Simulation summary

We ran optB88-vdW on TaTe4 [P4/mcc] and found that its c44 is 18.19 GPa, its VRH Poisson's ratio is 0.239, its polycrystalline longitudinal sound velocity is 3.022 km s⁻¹, its vt (polycrystal) is 1.770 km s⁻¹ and its Debye characteristic temperature from elastic data is 185.5 K.

We ran GGA-PBE on ScAgO3 [P63cm] (at 4 GPa) and found that its lattice parameter a is 6.134 Å, its c is 11.31 Å, its mass per unit volume is 5.429 g/cm3, its mean NN distance is 2.049 Å, its shortest Sc–neighbor distance in the first coordination shell is 2.084 Å and its distance from Sc to its farthest first-shell neighbor is 2.374 Å.